Computed values

Within PET-OMAD-S (machine-learned potential), HfTa in Cmmm, orthorhombic (in the TiTa lattice) is found to have a bulk elastic modulus of 210 GPa. Zn₂SnHfO₆ in R3, rhombohedral was studied in MACE-MPA-0 (machine-learned potential), where its bulk elastic modulus equals 131 GPa. Li₂HfTeO₆ in R3, rhombohedral was studied in MACE-MPA-0+D3(BJ) (machine-learned potential), where its bulk elastic modulus equals 128 GPa. Mg₃ZnN in Pm-3m, cubic was studied in BLYP, where its bulk elastic modulus equals 74 GPa. In2GaP3 in P3m1 was studied in PBE, where its bulk elastic modulus equals 63 GPa. Ru2NiCu in R3m was studied in PET-OMat-S (machine-learned potential), where its bulk elastic modulus equals 211 GPa. Within SevenNet-l3i5 (machine-learned potential), PbTiO₂Se in P4/mmm, tetragonal is found to have a bulk elastic modulus of 101 GPa. Na₂HfVO₄ in P4/mmm, tetragonal was studied in PET-OMat-S (machine-learned potential), where its bulk elastic modulus equals 151 GPa.